Simulation summary

tetragonal Ni2O4Pd (space group P4/mmm); r²SCAN+U; net magnetization 0.0 μB per atom
cubic CaCl12Cr3Cs4 (space group Im-3); r2SCAN meta-GGA; net magnetization 0.6 μB per atom
orthorhombic CSU3 (space group Cmcm); r2SCAN meta-GGA; net magnetization 0.0 μB per atom
tetragonal lithium calcium orthosilicate (space group I-42m); HSE06 hybrid DFT; net magnetization 0.0 μB per atom
orthorhombic BrCl2FeRb (space group Ibam); r2SCAN meta-GGA; net magnetization 0.0 μB per atom
double perovskite IrLiO6Pr2; r2SCAN meta-GGA (remark: 4f moments left out; the magnetic order is undecided); net magnetization 0.2 μB per atom
orthorhombic Ca3S4Sn (space group Pmn21); r2SCAN meta-GGA; net magnetization 0.0 μB per atom
orthorhombic AgAl2La (space group Cmcm); r2SCAN meta-GGA; net magnetization 0.0 μB per atom
tetragonal AgCs2I7 (space group I4/mmm); DFT (PBEsol); net magnetization 0.0 μB per atom
monoclinic manganic oxide (space group Cc); r²SCAN+U; net magnetization 1.6 μB per atom
tetragonal IrPtSi2Th (space group P4/nmm); r2SCAN meta-GGA; net magnetization 0.0 μB per atom
tetragonal AuF6NiRb (space group I-4); r²SCAN+U; net magnetization 0.0 μB per atom
rhombohedral samarium sesquioxide (space group R-3c); HSE06 hybrid DFT (remark: 4f moments left out); net magnetization 0.0 μB per atom
tetragonal Ac2O7Sc2Sr (space group I4mm); r2SCAN meta-GGA; net magnetization 0.0 μB per atom
trigonal Cd2H2Mg3O6 (space group P-3m1); r²SCAN+rVV10; net magnetization 0.0 μB per atom
rhombohedral EuLiO6Ti2 (space group R3); r2SCAN meta-GGA; net magnetization 0.6 μB per atom